Simulation summary

* Mn₃Co₄Al in Cmmm, +0.75% biaxial strain in the (001) plane: r2SCAN meta-GGA density of states N(E) averaged over approximately E_F ± 0.2 eV 0.583 states/eV per atom, degree of spin polarisation around E_F 72.39 %, largest on-site spin moment 2.979 Bohr magnetons
* Pd₅Mn₂Sb in I4/mmm: PBEsol+SOC (remark: not the ground state) density of states N(E) averaged over approximately E_F ± 0.2 eV 0.516 states/eV per atom, largest on-site spin moment 3.748 Bohr magnetons, magnitude of the largest atomic orbital magnetic moment 0.016 Bohr magnetons
* TiCu₅Au₄ in C2/m: GGA-PBEsol density of states N(E) averaged over approximately E_F ± 0.2 eV 0.387 states/eV per atom
* Sc₃CoGa₃Ge₂ in P-62m, -0.75% uniaxial strain along [1-100]: DFT-LDA density of states N(E) averaged over approximately E_F ± 0.2 eV 0.322 states/eV per atom
* BaSrRh₂O₆ in P3m1, +2.4% biaxial strain in the (0001) plane: r²SCAN-L density of states N(E) averaged over approximately E_F ± 0.2 eV 0.625 states/eV per atom, strain-induced change in total energy 6.445 meV per atom, mean in-plane normal stress in the tension-positive convention 3.335 GPa
* LaPd₃B in Pm-3m: HISS density of states N(E) averaged over approximately E_F ± 0.2 eV 0.633 states/eV per atom
* CV2 in P-3m1, -2.4% uniaxial strain along [0001]: rMS-RPBEl density of states N(E) averaged over approximately E_F ± 0.2 eV 0.462 states/eV per atom, mean Fermi velocity ⟨v_F⟩ 2.339 10⁵ m/s
* Pd₅PbAs in P4/mmm: TM density of states N(E) averaged over approximately E_F ± 0.2 eV 0.460 states/eV per atom
* HfRh₄Ag₂Si in P4/mmm, on the lattice of HfRh4Zn2Si: r²SCAN+SOC density of states N(E) averaged over approximately E_F ± 0.2 eV 0.512 states/eV per atom
* CoCd in P6/mmm, spins 120° order: BLYP density of states N(E) averaged over approximately E_F ± 0.2 eV 1.393 states/eV per atom, largest on-site spin moment 1.006 Bohr magnetons, ΔE with respect to the parallel-spin start 180.7 meV per Co atom
* BaPbAu₂As₂ in P-3m1, -0.8% biaxial strain in the (11-20) plane: DFT-LDA density of states N(E) averaged over approximately E_F ± 0.2 eV 0.158 states/eV per atom
* PtBi₂SnO₆ in R3: DFT-LDA density of states N(E) averaged over approximately E_F ± 0.2 eV 0.161 states/eV per atom
* Ni2In in Fd-3m: WC density of states N(E) averaged over approximately E_F ± 0.2 eV 1.292 states/eV per atom, relative energy vs. the P63/mmc polymorph 2.96 meV per atom
* CoPdAuAgSn₄ in Cm: HISS density of states N(E) averaged over approximately E_F ± 0.2 eV 0.334 states/eV per atom
* Ru₂CoNi₂Al₃ in R3m, +3% uniaxial strain along [1-100], other dimensions held: HSEsol (remark: doubtful: the cells may be in different spin or electronic states, so their differences needn't come from the stated change) density of states N(E) averaged over approximately E_F ± 0.2 eV 0.254 states/eV per atom, degree of spin polarisation around E_F -8.68 %, largest on-site spin moment 2.373 Bohr magnetons
* MnB in Cmcm, +3% biaxial strain in the (001) plane, other dimensions held: GGA-PBEsol density of states N(E) averaged over approximately E_F ± 0.2 eV 0.529 states/eV per atom, mean Fermi velocity ⟨v_F⟩ 2.899 10⁵ m/s, degree of spin polarisation around E_F 10.88 %, largest on-site spin moment 1.759 Bohr magnetons, strain-induced change in total energy 27.52 meV per atom, mean in-plane normal stress in the tension-positive convention 17.18 GPa
* WFe₂Ni₅ in I4/mmm: rev-vdW-DF2 density of states N(E) averaged over approximately E_F ± 0.2 eV 0.963 states/eV per atom, degree of spin polarisation around E_F -67.25 %, largest on-site spin moment 2.098 Bohr magnetons
* Pt7In3 in C2/m: GGA-PBEsol density of states N(E) averaged over approximately E_F ± 0.2 eV 0.557 states/eV per atom
* Pb₂TcO₄ in I4/mmm: r²SCAN+rVV10 density of states N(E) averaged over approximately E_F ± 0.2 eV 0.282 states/eV per atom
* CrCo3 in Pm-3m: MS-PBEl density of states N(E) averaged over approximately E_F ± 0.2 eV 1.304 states/eV per atom, mean Fermi velocity ⟨v_F⟩ 2.254 10⁵ m/s
* In₂Ga₂N₃As in P3m1: DFT-LDA density of states N(E) averaged over approximately E_F ± 0.2 eV 0.090 states/eV per atom
* ErIrSi₃ in I4mm, -1.6% uniaxial strain along [001]: r2SCAN meta-GGA density of states N(E) averaged over approximately E_F ± 0.2 eV 1.108 states/eV per atom, degree of spin polarisation around E_F -78.57 %, largest on-site spin moment 2.569 Bohr magnetons, strain-induced change in total energy 2.532 meV per atom, uniaxial tensile stress (negative in compression) -2.917 GPa
* Al2Zr2TeSe in P4mm, +1% biaxial strain in the (110) plane: r2SCAN meta-GGA density of states N(E) averaged over approximately E_F ± 0.2 eV 0.625 states/eV per atom, strain-induced change in total energy 1.366 meV per atom, mean in-plane normal stress in the tension-positive convention 0.842 GPa
* Hg₂ZnSb₂ in P3m1: TM (remark: doubtful: the cell isn't fully relaxed) density of states N(E) averaged over approximately E_F ± 0.2 eV 0.371 states/eV per atom
* K₂WF₆ in P-62m: DFT-LDA density of states N(E) averaged over approximately E_F ± 0.2 eV 1.012 states/eV per atom
* Cd₅Al₂ in I4/mmm, at 2.5 GPa: DFT-LDA density of states N(E) averaged over approximately E_F ± 0.2 eV 0.288 states/eV per atom
* SrNiCoSn2 in P4/nmm, -0.5% biaxial strain in the (001) plane: r2SCAN meta-GGA density of states N(E) averaged over approximately E_F ± 0.2 eV 0.854 states/eV per atom, strain-induced change in total energy 0.365 meV per atom, mean in-plane normal stress in the tension-positive convention -0.435 GPa
* zirconium monotelluride in P-6m2, +1.5% uniaxial strain along [1-100]: v2-sregTM (remark: doubtful: the average over energy may be far from the value at the Fermi level itself, and can even change the other way) density of states N(E) averaged over approximately E_F ± 0.2 eV 0.161 states/eV per atom
* NbW₄Mo₅ in P4/mmm, -1% uniaxial strain along [001]: SCAN+rVV10 (remark: doubtful) density of states N(E) averaged over approximately E_F ± 0.2 eV 0.556 states/eV per atom
* Pt₄AgPdPb₂ in C2/m, on the lattice of Pt4AgPdGe2: HSE12s+SOC density of states N(E) averaged over approximately E_F ± 0.2 eV 0.262 states/eV per atom
* BaSrMg₂Si₂ in P4mm: LDA (VWN) density of states N(E) averaged over approximately E_F ± 0.2 eV 0.106 states/eV per atom
* Y₂Cu₂In in P4/mbm, +2.4% uniaxial strain along [110]: r²SCAN+rVV10 density of states N(E) averaged over approximately E_F ± 0.2 eV 0.726 states/eV per atom, uniaxial tensile stress (negative in compression) 2.020 GPa